First-principles data

Task: estimate the DFT-LDA result for a Ge_Ga center (site 2 of 6) in a sheet of Ga6Te5Se (1 in 18) (remark: doubtful).
Answer: work function 4.30 eV

Q: What does r2SCAN meta-GGA give for the PdNiCuIn2 (11-20) surface (space group #156) (6.4 Å film)?
A: The work function is 4.47 eV.